First-principles data

1. W2As3 (tungsten arsenide) [C2/m]: DFT-PBEsol ΔEf -0.1 eV atom⁻¹
2. ordered Sn0.5Ge0.5S0.25Se0.75 [Cmmm]: DFT-PBEsol ΔEf -0.3 eV atom⁻¹